Computed values

r2SCAN+rVV10 gives the etch step (*GeH)(*Si)2Si(OH) + HF(g) + H2O(g) → (*Si)2SiF(OH) + *GeH2 + H2O(g) (HF breaking the Si-Ge dimer bond, with H2O as the proton's relay) on Si0.5Ge0.5(100) with each Si–Ge dimer capped by OH at Si and H at Ge, alternating sides along the row (reactant geometry at Si: r(Si–O) = 1.66, r(Si–Si) = 2.35 and 2.36, r(Si–Ge) = 2.47 Å, scissile bond 2.47 Å, A_cell = 1.22 nm²) (remark: one random arrangement of the alloy) a length of the newly formed Si–F bond in the product of 1.61 Å and a length of the newly formed Ge–H bond in the product of 1.53 Å. r2SCAN+rVV10 gives the etch step (*N)3SiF + HF(g) + H2O(g) → (*N)2SiF2 + *NH + H2O(g) (HF breaking the Si-N back bond, with H2O as the proton's relay) on NH2/NH-terminated β-Si3N4(10-10) (4.5 NH2/nm², 4.5 NH/nm²) (simulation box with 1.32 nm² in-plane area) a length of the newly formed Si–F bond in the product of 1.60 Å and a length of the newly formed N–H bond in the product of 1.02 Å. r2SCAN+rVV10 predicts that the etch step (*Si)2(*SiF)SiF + F(g) → (*Si)2SiF2 + *SiF• (F• breaking the Si-Si dimer bond; biaxially strained by -2%) on silicon (100) surface in the 2×1 reconstruction with one fluorine atom at each end of every dimer (simulation box with 1.14 nm² in-plane area) has a length of the newly formed Si–F bond in the product of 1.60 Å.